We ran PBEsol on tetragonal Ga2Zr3 [P4/mbm, #127] (+1.5% biaxial strain parallel to (001), zero out-of-plane strain) and found that its DOS near E_F (about ±0.2 eV) is 1.102 states/eV per atom and its average of the two in-plane principal stresses (tension taken as positive) is 3.806 GPa.
We ran r2SCAN on orthorhombic Ag5NiSn2 [Pmm2, #25] ([001]–[010] shear strain: +2.25%) and found that its DOS near E_F (about ±0.2 eV) is 0.339 states/eV per atom, its strain energy is 0.398 meV per atom and its shear stress is 0.292 GPa.
When CuGaO2 [Cmc21] (+1.5% biaxial strain in the (001) plane) is calculated with rev-vdW-DF2, the DOS near E_F (about ±0.2 eV) is 0.362 states/eV per atom, the strain energy is 1.979 meV per atom and the average of the two in-plane principal stresses (tension taken as positive) is 2.007 GPa.
When Ga2TeS [R-3m] (+1% biaxial strain in the (10-10) plane) is calculated with LDA, the DOS near E_F (about ±0.2 eV) is 0.444 states/eV per atom, the Fermi-surface average of v_F is 8.142 10⁵ m/s, the strain energy is 1.445 meV per atom and the average of the two in-plane principal stresses (tension taken as positive) is 0.992 GPa.
When orthorhombic B2CdCo [Amm2, #38] is calculated with PBEsol, the DOS near E_F (about ±0.2 eV) is 0.547 states/eV per atom and the Fermi-surface average of v_F is 2.966 10⁵ m/s.
As measured, Pd3Fe (Pm-3m) has an ordered moment of 2.73 μB (AuCu3 type, for Fe, literature value, atomic order possibly incomplete). When L12 Pd3Fe [Pm-3m] is calculated with PBEsol, the DOS near E_F (about ±0.2 eV) is 0.839 states/eV per atom, the Fermi-surface average of v_F is 2.848 10⁵ m/s, the spin polarization near the Fermi level is -48.07 % and the highest spin magnetic moment among all atomic sites is 3.339 μ_B.
When rhombohedral ordered InGa0.5Al0.5Se3 [R3, #146] is calculated with SCAN (remark: doubtful), the DOS near E_F (about ±0.2 eV) is 0.012 states/eV per atom.
When hexagonal ReSe4Ti [P-6m2, #187] (at 1.5 GPa) is calculated with rev-vdW-DF2, the DOS near E_F (about ±0.2 eV) is 0.751 states/eV per atom.
We ran PBE on orthorhombic ordered Sn0.375Si0.125Ge0.5 [Amm2, #38] (uniaxial ε_[001] = +1.6%, ε_⊥ = 0) and found that its DOS near E_F (about ±0.2 eV) is 0.100 states/eV per atom, its strain energy is 1.766 meV per atom and its σ_uniaxial (tensile > 0) is 1.254 GPa.
We ran PBEsol on tetragonal C2ScTlZn [P-4m2, #115] (remark: doubtful) and found that its DOS near E_F (about ±0.2 eV) is 0.174 states/eV per atom.
When Ba3Al2Sn2 [Immm] (+0.8% biaxial strain in the (001) plane) is calculated with PBEsol, the DOS near E_F (about ±0.2 eV) is 0.385 states/eV per atom, the strain energy is 0.872 meV per atom and the average of the two in-plane principal stresses (tension taken as positive) is 0.566 GPa.
When orthorhombic As is calculated with LDA, the DOS near E_F (about ±0.2 eV) is 0.106 states/eV per atom.
When orthorhombic CrNa2O2 [Immm, #71] is calculated with PBE, the DOS near E_F (about ±0.2 eV) is 0.585 states/eV per atom, the spin polarization near the Fermi level is 77.22 % and the highest spin magnetic moment among all atomic sites is 2.882 μ_B.
When AlB2-type B2Ti [P6/mmm, #191] (at 8 GPa) is calculated with PBEsol, the DOS near E_F (about ±0.2 eV) is 0.121 states/eV per atom.
When tetragonal Co3Fe2Pt3 [P4mm, #99] (under uniaxial strain of -0.5% in the [100] direction) is calculated with PBEsol, the DOS near E_F (about ±0.2 eV) is 0.827 states/eV per atom, the spin polarization near the Fermi level is -35.45 %, the highest spin magnetic moment among all atomic sites is 2.898 μ_B, the strain energy is 0.171 meV per atom and the σ_uniaxial (tensile > 0) is -0.923 GPa.
When tetragonal IrLaSi3 [I4mm, #107] is calculated with PBEsol, the DOS near E_F (about ±0.2 eV) is 0.331 states/eV per atom.